1. triclinic K$_{8}$MnGa$_{7}$O$_{20}$H$_{4}$ [P1, triclinic], (001)-oriented surface, spin polarization neglected: r2SCAN surface formation energy 0.10 J m⁻²